A substitutional Nb impurity at the Ge site (Nb_Ge) in ilmenite-type ZnGeO3 in R-3, No. 148 (substituted fraction x = 1/8) was studied in DD-r2SCANH, where its calculated widest DOS gap near the Fermi level E_F equals 3.518 eV, its calculated HOMO-LUMO energy gap ΔE_HL equals 2.037 eV, its net spin magnetic moment per cell equals 1 μ_B and its largest local magnetic moment (spin contribution) equals 0.556 μ_B.

Within HSE06, the GaAl3P2Sb2(0 1 0) surface in Cm, No. 8 (6.2 Å thick film) is found to have an average distance from each atom to its closest neighbor of 2.423 Å, a film thickness measured between the outermost atomic centers of 4.818 Å and a shortest interatomic distance of 2.310 Å.

P substituting for Sb (site 2 of 3) in Al2AsSb in Cm (1 in 8) was studied in HISS, where its DOS within ~0.4 eV of E_F equals 0.209 states/eV per atom.

Within r2SCAN, the (100) surface of Ca2Pd3Sb2 in C2/m (5.0 Å film) is found to have an E_surf of 0.79 J/m^2.

A substitutional Pb impurity at the Sn site (Pb_Sn) in hexagonal Ti3Sn (substituted fraction x = 1/6) was studied in PBEsol, where its substitution energy equals 0.94 eV.

A neutral vacant Sb site (Va_Sb) in titanium vanadium antimonide Ti6VSb2 in P-62m, No. 189 (pure-element reservoirs, 27-atom supercell) was studied in r2SCAN, where its formation energy equals 3.62 eV.

Within HSE06, a neutral O interstitial in Ru4Rh5 in I4/mmm (27-atom cell, Rh-rich) (remark: doubtful: it includes the strain energy of another functional's geometry) is found to have a formation energy of 1.40 eV.

A (0001)-oriented surface of VRh3 intermetallic in P6_3/mmc, No. 194 (8.5 Å thick film) was studied in r2SCAN, where its E_surf equals 2.52 J/m^2.

A substitutional In impurity at the Si site (In_Si) in lanthanum gold silicide LaAu6Si2 in P4/mmm, No. 123 (substituted fraction x = 1/8) was studied in r2SCAN, where its substitution energy equals 0.30 eV.

A neutral Se interstitial in AgCuIn2Se2Te2 in C2 (32-atom cell) was studied in r2SCAN, where its maximum atomic displacement in the host lattice equals 1.329 Å.

A substitutional Mn impurity at the Mo site (Mn_Mo) in 2H-MoTe2 in P6_3/mmc, No. 194 (substituted fraction x = 1/8) was studied in r2SCAN (remark: doubtful: it includes the strain energy of another functional's geometry), where its substitution energy equals 0.97 eV.

A substitutional Zn impurity at the Ni site (Zn_Ni) in RuCoNi intermetallic in I4mm, No. 107 (substituted fraction x = 1/9) was studied in HSE06 (remark: doubtful: the result may owe much to the strain of another method's geometry), where its DOS within ~0.4 eV of E_F equals 0.422 states/eV per atom, its degree of spin polarisation around E_F equals -4.75 %, its net spin magnetic moment per cell equals 36.89 μ_B and its largest local magnetic moment (spin contribution) equals 2.107 μ_B.

Within HSEsol, a substitutional Fe impurity at the Ni site (Fe_Ni) in CaNi2Zn3 intermetallic in P6/mmm, No. 191 (substituted fraction x = 1/12) is found to have a degree of spin polarisation around E_F of 0.09 %, a net spin magnetic moment per cell of 2.33 μ_B and a largest local magnetic moment (spin contribution) of 2.964 μ_B.

the scandium aluminum indium telluride ScAlInTe4 in Imma, No. 74 was studied in BEEF-vdW, where its DOS within ~0.4 eV of E_F equals 0.379 states/eV per atom.

Mo8CP3 in P422, No. 89 was studied in AM05 (remark: doubtful: it includes the strain energy of another functional's geometry), where its formation energy referenced to the I4/mcm phases of Mo2P and Mo2C equals 46.46 meV per atom.

Within PBEsol, Ca2Au3Zn4Al intermetallic in P-4m2, No. 115 is found to have a DOS within ~0.4 eV of E_F of 0.423 states/eV per atom.

A (1 0 0)-oriented surface of FeRh2Pt intermetallic in I-4m2, No. 119 (3.8 Å thick film) was studied in vdW-DF2, where its magnetic moment equals 0.99 μB/atom.

Within optB88-vdW, a neutral vacant Cu site (Va_Cu) (site 5 of 5) in LaCu10In intermetallic in Pmmm, No. 47 (supercell of 24 atoms) is found to have a DOS within ~0.4 eV of E_F of 0.415 states/eV per atom.

Within LDA, a neutral vacant H site (Va_H) (1-fold site) in strontium platinum hydride Sr2PtH4 in I4/mmm, No. 139 (supercell of 35 atoms) is found to have a net spin magnetic moment per cell of 1 μ_B and a largest local magnetic moment (spin contribution) of 0.384 μ_B.

Within PBEsol, a (1 0 0)-oriented surface of Ti2In5 intermetallic in P4/mbm, No. 127 (9.9 Å thick film) is found to have a workfunction of 3.87 eV.

Within LAK, TaSbO5 in Pmc21 is found to have a m_e* of 0.47 m_e.

A neutral As vacancy in Na3AlAs2 in Ibam (48-atom cell) was studied in HSE06+SOC (remark: doubtful), where its calculated widest DOS gap near the Fermi level E_F equals 0.708 eV.

Within HSE06, a (1 1 0)-oriented surface of Ta3Ru2Al intermetallic in P4/mmm, No. 123 (6.3 Å thick film) is found to have a DOS within ~0.2 eV of E_F of 0.483 states/eV per atom.

Within MS-PBEl, As substituting for P (8-fold site) in Sc3P2 in Pnma (6.25% As) is found to have a DOS within ~0.4 eV of E_F of 0.672 states/eV per atom.